Computed values

With optB88-vdW, we obtain for Rh6ZnAgGa4 [I4/mmm] (remark: doubtful: it includes the strain energy of another functional's geometry) an energy of mixing from Rh3ZnGa2 and Rh3AgGa2 in the P4/mmm structure of 13.02 meV/atom.